Computed values

HSE06 ΔSCF on r2SCAN geometries gives an O atom (neighbours Ga at 1.81 Å (which has 4 O), Zn at 1.92 Å (4 O), In at 2.12 Å (5 O); 3.58 Å from the defect) at an O vacancy holding one H (charge -1; as H on metal; the missing O was bonded to 2 In and 1 Ga; nearest metals Ga at 1.8 Å, In at 2.2 Å, Zn at 2.7 Å, Ga at 3.0 Å and In at 3.2 Å) in a-InGaZnO$_4$ at a low density of 4.75 g/cm³ (remark: not checked against measurements; a learned potential made the glass; it may ionize in a larger cell; metals trap two of the electrons, and in HSE06 such forms are almost never as stable as charge +1; without the cell's charged background, about 0.2 eV higher per unit of positive charge) a core-level O 1s binding-energy shift (relative to its element's mean in the defect-free film) of -0.35 eV.
DFT (PBEsol) gives the jump of one host Si atom into a neighboring Si vacancy in ruthenium silicide (Ru$_2$Si) (space group Pnma, #62) (3.25 Å hop along (0.4, -0.5, 0.2) in fractional coordinates) (remark: not checked against measurements) an energy barrier of 3.39 eV.
HSE06 ΔSCF on r2SCAN geometries gives the (Sn$_{\mathrm{Hf}}$ + O$_{\mathrm{i}}$) complex in monoclinic HfO$_2$ (charge +2, atom: O with 2 O at 1.46 to 1.51 Å and 2 Hf at 2.26 to 2.60 Å, part of the defect) (remark: such values missed their lab check) a core-level O 1s binding-energy shift (relative to the mean over O's sites in the perfect crystal) of 6.01 eV.
r2SCAN+rVV10 + harmonic transition-state theory on rescaled r2SCAN geometries and vibrations gives interstitial nitrogen (N$_{\mathrm{i}}$) diffusion in Hf (space group P6$_3$/mmc, #194) (slowest diffusion direction, almost isotropic) (remark: the same calculation in r2SCAN missed its lab check on diffusivities) a log10 of the diffusivity in m²/s (100 °C) of -44.7, a log10 of the diffusivity in m²/s (400 °C) of -27.5, a log10 of the diffusivity in m²/s (800 °C) of -19.5, an activation energy of diffusion (Arrhenius slope at 400 °C) of 2.86 eV and a log10 of the diffusion prefactor D0 in m²/s (400 °C) of -6.1.
r2SCAN-D4//PBE0-D3(BJ) gives the gas-phase reaction HfBr4 → HfBr3 + Br (remark: not checked against measurements) a reaction enthalpy at 298 K of 435.8 kJ/mol.
r2SCAN+rVV10 predicts that the reaction S-S + HF → S-F + H-S of one molecule with one S-S bond in amorphous GeS$_2$ network (at one 2.05 Å bond picked as typical, with the attacked S bonded to 1 S and 1 Ge, and the leaving S to 2 S at an angle of 107° to the bond, with the molecule beside it, before it reacts) (remark: a learned potential made the glass) has a Bader charge of the attacked S of -0.34 e, a Bader charge of the leaving S of 0.02 e, a Bader charge of the molecule's F of -0.80 e and a Bader charge of the transferred H of 0.73 e.
r2SCAN on r2SCAN+rVV10 geometries gives one HCl molecule in porous organosilicate glass (SiCOH) with a CH3:Si ratio of 2:3 (Si$_{27}$C$_{18}$O$_{45}$H$_{54}$ model) (guest in the most stable position of one cell, its centre 2.9 Å from the nearest atom of the empty glass, nearest guest–host pair H–O at 1.89 Å) (remark: not checked against measurements; the glass is a bond-switching model) a solution energy (from the free gas, negative if bound) of -0.23 eV.
PBEsol on rescaled r2SCAN geometries predicts that RuAl (space group Pm-3m) (remark: not checked against measurements) has a bulk ballistic conductance per area at 300 K (along [100]) of 1.28 ×10¹⁵ S/m².
DFT (LDA) predicts that baddeleyite-type TiO2 with 2 Hf for Ti in 8 formula units (quasi-random site occupation (one cell), zero-stress geometry) (remark: not checked against measurements; these methods wrongly put other TiO2 phases below rutile; the baddeleyite-type cell's phonons weren't tested) has an energy relative to the rutile phase of -77.0 meV per formula unit.
r2SCAN+rVV10//rev-vdW-DF2 gives the (012) face of rhodium silicide (Rh$_2$Si) (space group Pnma, #62) (outer planes as cut: Rh/Rh/Si/Si at depths of 0.0/0.1/0.3/0.5 Å, axes: 5.5 × 3.9 × 7.4 Å) (remark: not checked against measurements) a surface energy of 2.60 J/m2.
optB88-vdW//rev-vdW-DF2 gives the elementary step Si$_2$* → 2Si* on the Mo(110) surface (remark: the same calculation in rev-vdW-DF2 missed its lab check; the saddle is mainly another motion than the bond's breaking) an activation barrier from the adsorbed reactant of 0.68 eV.
r2SCAN+rVV10 gives the reaction Mo(CO)6 → Mo(CO)5* + CO at a full inhibitor layer of 2,2,6,6-tetramethyl-3,5-heptanedione (enol) (bound by Hthd + OH* → C11H19O2* + H2O; 1.8 per nm²), less one molecule per cell, on amorphous Al2O3 with 7.2 OH per nm² (1.11 nm² cell) (remark: one patch of a glass that a learned potential made; the slab has a lower form) a Bader charge of the reacting O atom at the transition state of -1.35 e, a Bader charge of the reacting Mo atom at the transition state of 1.51 e and a Bader charge of the reacting C atom at the transition state of 1.14 e.
HSE06 at r2SCAN's lattice gives B on Mg's site next to interstitial H in MgO (space group Fm-3m) (charge 0, C3v symmetry, local vibrational mode: the 2nd highest of 4, a bend or wag of H across its bond to B, 2-fold degenerate) a harmonic wavenumber of 1219 cm-1.
PBE0-D3(BJ) gives the gas-phase reaction GaH2(NHtBu) → GaH + tBuNH2 (remark: not checked against measurements) an activation enthalpy at 298 K (one step) of 235.6 kJ/mol and an activation entropy at 298 K and 1 bar (one step) of 9 J/(mol K).
DD-r2SCAN gives F$_{\mathrm{O}}$ in alpha-quartz SiO$_2$ (spin magnetic moments of 1 and 0 μB in charge states 0 and -1, respectively, metastable in charge state 0) (remark: one charge is never the lowest (negative U); it has rearranged away from the named sites; one vibration describes it poorly; such values missed their lab check) a Huang Rhys factor (charge 0, from the geometry of charge -1) of 120, an effective phonon energy (charge 0, along the 0/-1 configuration coordinate) of 24 meV, a Huang Rhys factor (charge -1, from the geometry of charge 0) of 85, an effective phonon energy (charge -1, along the 0/-1 configuration coordinate) of 34 meV, an emission width at 0 K (electron capture at charge 0) of 0.52 eV and an emission width at 0 K (hole capture at charge -1) of 0.68 eV.
rev-vdW-DF2 gives bulk solid SiF$_4$ (molecular crystal, I$\bar{4}$3m, Z = 1 per primitive cell, hypothetical packing taken from the Ge analogue) (remark: this method missed its lab check on differences between like compounds; probably too high, as the crystal has no thermal expansion or disorder) a sublimation entropy at 298 K and 1 bar of 138 J/(mol K).
DFT (PBEsol) gives perovskite-type SrTiO$_3$ in which calcium replaces 7 of the strontium atoms in 8 formula units (quasi-random site occupation (one cell), zero-stress geometry) (remark: not checked against measurements) an energy relative to 0.125 perovskite SrTiO3 + 0.875 perovskite CaTiO3 of 30.0 meV per formula unit.
r2SCAN+rVV10 predicts that the reaction Si-CH3 + H2 → Si-H + CH4 of one molecule with one Si-CH3 bond in OSG network (SiCOH) of composition Si$_{30}$C$_{10}$O$_{55}$H$_{30}$ with a third as many CH3 groups as silicon atoms (for one 1.84 Å Si–C bond selected for low transition-state energy, attacked Si coordinated by 3 O and 1 C, leaving C by 3 H and 1 Si, at 109°, 110° and 115° to the breaking bond) (remark: this method missed its lab check on reaction energies; the glass is a bond-switching model) has a free energy of reaction (each gas at 1 bar, with the by-product removed to the gas, 25 °C) of -0.05 eV, a free energy of reaction (each gas at 1 bar, with the by-product removed to the gas, 400 °C) of -0.11 eV and a free energy of reaction (each gas at 1 bar, with the by-product removed to the gas, 900 °C) of -0.13 eV.
one-shot HSE06 on r2SCAN+rVV10 orbitals and geometries predicts that an unsupported 3-cation-layer ZrO$_2$ (100) slab cleaved from the monoclinic P21/c phase (unpassivated) (remark: this method missed its lab check; the k-mesh can miss a band edge) has an ionisation energy (from the bulk band edge, face with the higher vacuum level) of 8.66 eV and an ionisation energy (from the bulk band edge, face with the lower vacuum level) of 7.49 eV.
B3LYP-D4/C-PCM gives the SiCN cluster model Si(NH$_2$)$_3$-NHCH$_3$ in the intermediate state of its Si–N bond-breaking reaction with HF in water (3 further explicit waters, etchant at 1 mol/L, associative path; at this point: adduct) a Si-N distance (bond to the leaving group) of 2.044 Å, a Si-F distance (new bond) of 1.714 Å and an angle between the new bond and the bond to the leaving group of 179 degrees.
RPBE//rev-vdW-DF2 gives Ni(CH$_2$CHCH$_2$)* → Ni* + CH$_2$CHCH$_2$* on the Ni/Si-terminated NiSi(111) surface (remark: the saddle has no imaginary mode on a rigid slab) an activation barrier from the adsorbed reactant of 1.05 eV.
r2SCAN+rVV10 gives the opposite-side S divacancy in free-standing 1T-phase monolayer ZrS$_2$ (remark: a shallow level, mostly set by the cell's size; depends on the cell's size; the same atoms are lower as another defect; such values missed their lab check) a transition level above valence band (+1/0) of 1.34 eV, a transition level below conduction band (+1/0) of 0.19 eV and a transition level relative to the vacuum level (+1/0) of -5.46 eV.
rev-vdW-DF2 predicts that Cl$_2$ on θ = 0.25 ML O (fcc hollows, 2×2) on Ir(111) (undissociated, 0.98 molecules/nm²) (remark: at best metastable, as a reacted form is lower in r2SCAN+rVV10) has a shortest bond from adsorbate Cl to surface Ir of 2.31 Å.
LAK on r2SCAN geometries predicts that an In atom (bonded to 5 O; 3.91 Å from the defect) at an O vacancy (charge +2; the missing O was bonded to 2 In, 1 Ga and 1 Zn; nearest metals Zn at 2.0 Å, In at 2.3 Å, In at 2.4 Å, Ga at 2.5 Å and Ga at 2.7 Å) in amorphous In-Ga-Zn oxide (In:Ga:Zn = 4:2:3) (remark: such values missed their lab check, which had only other elements; a learned potential made the glass) has a quadrupole coupling C_Q of ¹¹⁵In of -193 MHz.
DFT (r2SCAN) predicts that an O vacancy holding one H (charge 0; as H on metal; the missing O was bonded to 2 Ga and 1 Zn; nearest metals Zn at 1.8 Å, Ga at 1.9 Å, Zn at 2.5 Å, Ga at 2.8 Å and Ga at 3.3 Å) in non-crystalline Ga-Zn oxide of metal composition Ga:Zn = 1:1 (remark: not checked against measurements; a learned potential made the glass; this form is never the stable one in HSE06) has a standard deviation of the whole ESR pattern from In, Ga and H hyperfine splittings of 104.8 mT, a standard deviation of the whole ESR pattern from In, Ga and H hyperfine splittings (without the nucleus that adds most) of 1.8 mT and a participation ratio of the spin (as a share of a cell of about 160 atoms) of 0.033.
LAK on r2SCAN geometries gives an O atom (bonded to 3 In and 1 Ga; 3.63 Å from the defect) at interstitial H (charge -1; as a hydroxyl; nearest metals Zn at 2.3 Å, Ga at 2.4 Å, In at 2.6 Å, In at 2.6 Å and In at 2.9 Å) in amorphous In-Ga-Zn oxide (In:Ga:Zn = 10:1:1) (remark: such values missed their lab check; a learned potential made the glass; it may ionize in a larger cell; metals trap two of the electrons, and in HSE06 such forms are almost never as stable as charge +1; includes a lasting rearrangement of the glass; the sign means little, as η is near 1) a quadrupole coupling C_Q of ¹⁷O of 1.58 MHz.
RPBE gives Ag boundary self-diffusion along the Σ5 (210)[001] symmetrical tilt GB in fcc Ag (remark: the same calculation in r2SCAN missed its lab check; may depend on the cell's width) an activation energy including any defect formation (along [1-20]) of 0.47 eV and an activation energy in the easiest direction minus the bulk's of -0.73 eV.
PBEsol on r2SCAN+rVV10 geometries predicts that the Ruddlesden-Popper phase Ca$_3$Ti$_2$O$_7$ ((001) film at 0% biaxial strain, space group Cmc21, the ideal Ruddlesden-Popper cell's axes a ≤ b) (remark: not checked against measurements) has a mean Born effective charge of O along a of -2.95 e, a mean Born effective charge of O along b of -2.95 e and a mean Born effective charge of O along c of -2.77 e.
hybrid DFT (HSE06) predicts that interstitial H near the interface of amorphous HfO2 on amorphous In3GaZn2O8 (0.1 Å into the amorphous HfO2 from interface 2, bonded to 1 O at charge +1, bonded to 1 Hf + 1 In at charge -1) (remark: one site in one model; a metastable level; its depth differs with its charge; this method missed its lab check) has a transition level above valence band of amorphous In3GaZn2O8 (0/-1) of 1.25 eV, a transition level below conduction band of amorphous In3GaZn2O8 (0/-1) of 1.02 eV, a transition level above valence band of amorphous HfO2 (0/-1) of 1.21 eV and a transition level below conduction band of amorphous HfO2 (0/-1) of 4.35 eV.
RPBE//rev-vdW-DF2 gives ring ligand loss from adsorbed Nb(cyclo[CCHCHCHCH])(CO)$_4$ to give Nb(CO)$_4$* and cyclo[CCHCHCHCH]* on the Si termination of NbSi$_2$(10$\bar{1}$2) (remark: the surface itself rearranges) an activation barrier from the adsorbed reactant of 0.48 eV.
HSE06//r2SCAN+rVV10 predicts that monolayer MoS2, after replacing 1.4 S per nm² by F (1.40 nm² cell) has a highest occupied level of the slab (relative to vacuum) of -5.60 eV and a lowest unoccupied level of the slab (relative to vacuum) of -4.38 eV.
PBEsol ΔSCF on r2SCAN geometries predicts that an O atom (bonded to 5 Ti at 2.05 to 2.23 Å; 0.1 Å from the defect's centre; in the electrode's outer plane) at an N vacancy (in the electrode's outer plane) in a stack of metal-insulator-metal stack (amorphous HfO$_2$, TiN(001) electrodes, O excess of 5.2 atoms/nm²) (remark: atoms' shifts narrowly missed their lab check; one small model of the interface; the stack has a lower, rebuilt form; atoms move off their sites; the oxide's binding energies are probably too high) has a core-level O 1s binding energy (from the Fermi level, calibrated to one measured line) of 530.89 eV.